harmonic transition-state theory on r2SCAN+rVV10//rev-vdW-DF2 predicts that the reaction Ru(acac)* → Ru(CH3C(O)CHC(CH2)O)* + H* on Ru(10-15) (acac: acetylacetonate) (remark: the same calculation in rev-vdW-DF2 missed its lab check on barriers) has a log10 of the rate constant of the forward reaction in s⁻¹ at 200 °C of 10.4, a log10 of the rate constant of the forward reaction in s⁻¹ at 300 °C of 10.7, a log10 of the rate constant of the forward reaction in s⁻¹ at 400 °C of 10.9 and a log10 of the reverse rate coefficient in s⁻¹ per surface site at 300 °C, for unit coverages of the reacting species of 3.5.
harmonic transition-state theory on rev-vdW-DF2 gives the reaction of adsorbed cyclo[CH(O)CHCHCHCH] with adsorbed O to adsorbed cyclo[CCHCH(O)CHCH] and OH on Mo(321) (remark: this method missed its lab check on barriers) a log10 k_fwd (s⁻¹ per site, unit coverages) at 200 °C of -1.6, a log10 k_fwd (s⁻¹ per site, unit coverages) at 300 °C of 1.0, a log10 k_fwd (s⁻¹ per site, unit coverages) at 400 °C of 2.8 and a log10 of the reverse rate coefficient in s⁻¹ per surface site at 300 °C, for unit coverages of the reacting species of 5.7.
harmonic transition-state theory on optB88-vdW//rev-vdW-DF2 predicts that Al(CH3)Cl2* → AlCl2* + CH3* on Al-terminated RuAl(100) (remark: the same calculation in rev-vdW-DF2 missed its lab check on barriers) has a log10 of the rate constant of the forward reaction in s⁻¹ at 200 °C of 2.7, a log10 of the rate constant of the forward reaction in s⁻¹ at 300 °C of 4.5, a log10 of the rate constant of the forward reaction in s⁻¹ at 400 °C of 5.8, a log10 of the reverse rate coefficient in s⁻¹ per surface site at 300 °C, for unit coverages of the reacting species of 9.6 and a log10 of the probability of reaction per surface impingement from the gas at 300 °C of 0.0.
harmonic transition-state theory on optB88-vdW//rev-vdW-DF2 gives the reaction CH2CHC* → CHCHC* + H* on Sc/Si-terminated ScSi(010) (axes c < a < b) (remark: the same calculation in rev-vdW-DF2 missed its lab check on barriers) a log10 of the rate constant of the forward reaction in s⁻¹ at 200 °C of 4.7, a log10 of the rate constant of the forward reaction in s⁻¹ at 300 °C of 6.1, a log10 of the rate constant of the forward reaction in s⁻¹ at 400 °C of 7.0 and a log10 of the reverse rate coefficient in s⁻¹ per surface site at 300 °C, for unit coverages of the reacting species of 3.1.
harmonic transition-state theory on rev-vdW-DF2 gives the reaction cyclo[CH(SiCl)CHCHCHCH]* → (Cp)* + SiCl* on Ni/Si-terminated NiSi(010) (axes b < a < c) (remark: this method missed its lab check on barriers) a log10 of the rate constant of the forward reaction in s⁻¹ at 200 °C of 7.0, a log10 of the rate constant of the forward reaction in s⁻¹ at 300 °C of 8.1, a log10 of the rate constant of the forward reaction in s⁻¹ at 400 °C of 9.0 and a log10 of the reverse rate coefficient in s⁻¹ per surface site at 300 °C, for unit coverages of the reacting species of 5.3.
harmonic transition-state theory on optB88-vdW//rev-vdW-DF2 gives the reaction Ti(CH3CH(CH2)CH3)Br3* → Ti(CH3C(CH2)CH3)Br3* + H* on Al-terminated Al3Ti(110) (remark: the same calculation in rev-vdW-DF2 missed its lab check on barriers; further bonds break past the saddle) a log10 of the rate constant of the forward reaction in s⁻¹ at 200 °C of 6.0, a log10 of the rate constant of the forward reaction in s⁻¹ at 300 °C of 7.3, a log10 of the rate constant of the forward reaction in s⁻¹ at 400 °C of 8.2 and a log10 of the reverse rate coefficient in s⁻¹ per surface site at 300 °C, for unit coverages of the reacting species of 10.3.
harmonic transition-state theory on rev-vdW-DF2 predicts that the reaction Ni(CO)2* → Ni(CO)* + CO* on Ni-terminated δ-Ni2Si(100) (axes b < a < c) (remark: this method missed its lab check on barriers) has a log10 of the rate constant of the forward reaction in s⁻¹ at 200 °C of 11.5, a log10 of the rate constant of the forward reaction in s⁻¹ at 300 °C of 11.8, a log10 of the rate constant of the forward reaction in s⁻¹ at 400 °C of 12.0 and a log10 of the reverse rate coefficient in s⁻¹ per surface site at 300 °C, for unit coverages of the reacting species of 8.4.
harmonic transition-state theory on RPBE//rev-vdW-DF2 gives the COOH(a) → CO2(a) + H(a) step on the C49-TiSi2(021) slab terminated by Si (bulk cell with a < c < b) a log10 of the rate constant of the forward reaction in s⁻¹ at 200 °C of 4.1, a log10 of the rate constant of the forward reaction in s⁻¹ at 300 °C of 5.6, a log10 of the rate constant of the forward reaction in s⁻¹ at 400 °C of 6.6 and a log10 of the reverse rate coefficient in s⁻¹ per surface site at 300 °C, for unit coverages of the reacting species of 3.3.
harmonic transition-state theory on RPBE//rev-vdW-DF2 gives the reaction Ti(N(CH3)2)2* + H* → Ti(N(CH3)2)* + HN(CH3)2* on N/Ti-terminated TiN(100) (remark: the saddle is only one stage's, and another may be higher; DFT didn't follow the whole path) a log10 k_fwd (s⁻¹ per site, unit coverages) at 200 °C of -3.2, a log10 k_fwd (s⁻¹ per site, unit coverages) at 300 °C of -0.2, a log10 k_fwd (s⁻¹ per site, unit coverages) at 400 °C of 1.8 and a log10 of the reverse rate coefficient in s⁻¹ per surface site at 300 °C, for unit coverages of the reacting species of 9.2.
harmonic transition-state theory on RPBE//rev-vdW-DF2 gives the reaction Ir(CH2CHCH2)2* → Ir(CH2CHCH2)* + CH2CHCH2* on Ir(211) a log10 of the rate constant of the forward reaction in s⁻¹ at 200 °C of 10.1, a log10 of the rate constant of the forward reaction in s⁻¹ at 300 °C of 10.5, a log10 of the rate constant of the forward reaction in s⁻¹ at 400 °C of 10.9 and a log10 of the reverse rate coefficient in s⁻¹ per surface site at 300 °C, for unit coverages of the reacting species of 1.9.
harmonic transition-state theory on RPBE//rev-vdW-DF2 predicts that Nb(CH3)Cl* → Nb(CH3)* + Cl* on the Si-terminated NbSi2(10-12) surface has a log10 of the rate constant of the forward reaction in s⁻¹ at 200 °C of 6.7, a log10 of the rate constant of the forward reaction in s⁻¹ at 300 °C of 7.9, a log10 of the rate constant of the forward reaction in s⁻¹ at 400 °C of 8.8 and a log10 of the reverse rate coefficient in s⁻¹ per surface site at 300 °C, for unit coverages of the reacting species of 8.8.
harmonic transition-state theory on rev-vdW-DF2 predicts that the reaction Al(CH3)3* → Al(CH3)2* + CH3* on Al/Ni-terminated NiAl(110) precovered with 1.8 (Cp) per nm² (periodic surface cell of 1.64 square nanometres) (remark: this method missed its lab check on clean surfaces' barriers; may be too fast, as any rise to the separated fragments isn't counted) has a log10 of the rate constant of the forward reaction in s⁻¹ at 200 °C of 10.1, a log10 of the rate constant of the forward reaction in s⁻¹ at 300 °C of 10.5, a log10 of the rate constant of the forward reaction in s⁻¹ at 400 °C of 10.7 and a common logarithm of the reaction probability per surface collision from the gas phase at 300 °C, layer blocking not included of -0.1.
harmonic transition-state theory on optB88-vdW//rev-vdW-DF2 gives H–Si bond cleavage in adsorbed SiH on Rh(211), leaving H* and Si* (remark: the same calculation in rev-vdW-DF2 missed its lab check on barriers) a log10 of the rate constant of the forward reaction in s⁻¹ at 200 °C of 13.0, a log10 of the rate constant of the forward reaction in s⁻¹ at 300 °C of 13.1, a log10 of the rate constant of the forward reaction in s⁻¹ at 400 °C of 13.1 and a log10 of the reverse rate coefficient in s⁻¹ per surface site at 300 °C, for unit coverages of the reacting species of 9.9.
harmonic transition-state theory on r2SCAN+rVV10//rev-vdW-DF2 gives the MoF6* + H* -> MoF5* + HF* step on the Si-terminated tetragonal MoSi2(112) slab (remark: the same calculation in rev-vdW-DF2 missed its lab check on barriers; a much lower path may exist; only an estimate, as no saddle converged; further bonds break past the saddle) a log10 k_fwd (s⁻¹ per site, unit coverages) at 200 °C of -15.4, a log10 k_fwd (s⁻¹ per site, unit coverages) at 300 °C of -10.3, a log10 k_fwd (s⁻¹ per site, unit coverages) at 400 °C of -6.6 and a log10 of the reverse rate coefficient in s⁻¹ per surface site at 300 °C, for unit coverages of the reacting species of -3.8.
harmonic transition-state theory on r2SCAN+rVV10//rev-vdW-DF2 predicts that the elementary step Al(N(CH3)2)(C2H5)* → Al(C2H5)* + N(CH3)2* over γ-TiAl(110) with Al termination (remark: the same calculation in rev-vdW-DF2 missed its lab check on barriers; the slab's lower magnetic state isn't used) has a log10 of the rate constant of the forward reaction in s⁻¹ at 200 °C of 5.2, a log10 of the rate constant of the forward reaction in s⁻¹ at 300 °C of 6.6, a log10 of the rate constant of the forward reaction in s⁻¹ at 400 °C of 7.7 and a log10 of the reverse rate coefficient in s⁻¹ per surface site at 300 °C, for unit coverages of the reacting species of 8.2.
harmonic transition-state theory on RPBE//rev-vdW-DF2 predicts that the surface reaction SiH4_ads + I_ads → SiH3_ads + HI_ads on Si-terminated TaSi2(10-12) (remark: the surface itself rearranges; the barrier may be far too high, as the path may not begin at the reactant's lowest pose) has a log10 k_fwd (s⁻¹ per site, unit coverages) at 200 °C of 0.1, a log10 k_fwd (s⁻¹ per site, unit coverages) at 300 °C of 2.6 and a log10 k_fwd (s⁻¹ per site, unit coverages) at 400 °C of 4.3.
harmonic transition-state theory on r2SCAN+rVV10//rev-vdW-DF2 predicts that the reaction H2O* + O* → 2 OH* on Ru/Si-terminated CsCl-type RuSi(110) (remark: the same calculation in rev-vdW-DF2 missed its lab check on barriers) has a log10 k_fwd (s⁻¹ per site, unit coverages) at 200 °C of 8.1, a log10 k_fwd (s⁻¹ per site, unit coverages) at 300 °C of 8.6, a log10 k_fwd (s⁻¹ per site, unit coverages) at 400 °C of 9.0 and a log10 of the reverse rate coefficient in s⁻¹ per surface site at 300 °C, for unit coverages of the reacting species of 8.9.
harmonic transition-state theory on optB88-vdW//rev-vdW-DF2 predicts that the reaction SiHCH2CHCH2* → CH2CHCH2* + SiH* on Si-terminated NiSi2(111) (remark: the same calculation in rev-vdW-DF2 missed its lab check on barriers; no saddle, as the path falls straight to the products) has a log10 of the rate constant of the forward reaction in s⁻¹ at 200 °C of 7.6, a log10 of the rate constant of the forward reaction in s⁻¹ at 300 °C of 8.8, a log10 of the rate constant of the forward reaction in s⁻¹ at 400 °C of 9.6 and a log10 of the reverse rate coefficient in s⁻¹ per surface site at 300 °C, for unit coverages of the reacting species of 11.3.
harmonic transition-state theory on r2SCAN+rVV10//rev-vdW-DF2 predicts that the decomposition of surface-bound CN to surface-bound carbon and nitrogen atoms on aluminum/rhodium-terminated RhAl(110) (remark: the same calculation in rev-vdW-DF2 missed its lab check on barriers) has a log10 of the rate constant of the forward reaction in s⁻¹ at 200 °C of -17.8, a log10 of the rate constant of the forward reaction in s⁻¹ at 300 °C of -12.6, a log10 of the rate constant of the forward reaction in s⁻¹ at 400 °C of -8.9 and a log10 of the reverse rate coefficient in s⁻¹ per surface site at 300 °C, for unit coverages of the reacting species of 1.4.
harmonic transition-state theory on RPBE//rev-vdW-DF2 gives the reaction CHCHCHCHCH* → CHCHCHCHC* + H* on Co(0001) a log10 of the rate constant of the forward reaction in s⁻¹ at 200 °C of 10.0, a log10 of the rate constant of the forward reaction in s⁻¹ at 300 °C of 10.6, a log10 of the rate constant of the forward reaction in s⁻¹ at 400 °C of 11.0 and a log10 of the reverse rate coefficient in s⁻¹ per surface site at 300 °C, for unit coverages of the reacting species of 8.5.
harmonic transition-state theory on rev-vdW-DF2 gives WCl6* + Al* -> WCl5* + AlCl* on W (110) (remark: this method missed its lab check on barriers; a lower minimum lies just before the saddle; the saddle is mainly another motion than the bond's breaking; further bonds break past the saddle) a log10 k_fwd (s⁻¹ per site, unit coverages) at 200 °C of 12.6, a log10 k_fwd (s⁻¹ per site, unit coverages) at 300 °C of 12.6 and a log10 k_fwd (s⁻¹ per site, unit coverages) at 400 °C of 12.5.
harmonic transition-state theory on rev-vdW-DF2 predicts that the reaction Al(CH3CH(CH2)CH3)* + H* → Al* + CH3CH(CH3)CH3* on Al-terminated θ-CuAl2(001) (remark: this method missed its lab check on barriers; a lower minimum lies just before the saddle) has a log10 k_fwd (s⁻¹ per site, unit coverages) at 200 °C of -1.3, a log10 k_fwd (s⁻¹ per site, unit coverages) at 300 °C of 1.1 and a log10 k_fwd (s⁻¹ per site, unit coverages) at 400 °C of 2.8.
harmonic transition-state theory on r2SCAN+rVV10//rev-vdW-DF2 predicts that Mo(NH)F6*-to-Mo(HF)NF5* conversion on Mo/N-terminated beta-Mo2N(001) (remark: the same calculation in rev-vdW-DF2 missed its lab check on barriers; may include the slab's own magnetism; a reactant or product has no intact minimum; further bonds break past the saddle) has a log10 of the rate constant of the forward reaction in s⁻¹ at 200 °C of 3.2, a log10 of the rate constant of the forward reaction in s⁻¹ at 300 °C of 4.9 and a log10 of the rate constant of the forward reaction in s⁻¹ at 400 °C of 6.1.
harmonic transition-state theory on optB88-vdW//rev-vdW-DF2 gives SiHF* -> SiH* + F* on PtSi(011) with Si termination, in the b < a < c setting (remark: the same calculation in rev-vdW-DF2 missed its lab check on barriers) a log10 of the rate constant of the forward reaction in s⁻¹ at 200 °C of 5.7, a log10 of the rate constant of the forward reaction in s⁻¹ at 300 °C of 6.9, a log10 of the rate constant of the forward reaction in s⁻¹ at 400 °C of 7.7 and a log10 of the reverse rate coefficient in s⁻¹ per surface site at 300 °C, for unit coverages of the reacting species of 4.0.
harmonic transition-state theory on RPBE//rev-vdW-DF2 gives the reaction Ta((CH3)3CN)(N(CH3)2)(NH3)* → Ta((CH3)3CN)(N(CH3)2)* + NH3* on N-terminated ε-TaN(10-11) a log10 of the rate constant of the forward reaction in s⁻¹ at 200 °C of 8.7, a log10 of the rate constant of the forward reaction in s⁻¹ at 300 °C of 9.6, a log10 of the rate constant of the forward reaction in s⁻¹ at 400 °C of 10.3 and a log10 of the reverse rate coefficient in s⁻¹ per surface site at 300 °C, for unit coverages of the reacting species of 4.1.
harmonic transition-state theory on r2SCAN+rVV10//rev-vdW-DF2 gives *NH3 + *O → *NH2 + *OH on the mixed Al/Sc-terminated Al3Sc(111) surface (remark: the same calculation in rev-vdW-DF2 missed its lab check on barriers) a log10 k_fwd (s⁻¹ per site, unit coverages) at 200 °C of 0.1, a log10 k_fwd (s⁻¹ per site, unit coverages) at 300 °C of 2.2, a log10 k_fwd (s⁻¹ per site, unit coverages) at 400 °C of 3.6 and a log10 of the reverse rate coefficient in s⁻¹ per surface site at 300 °C, for unit coverages of the reacting species of 8.5.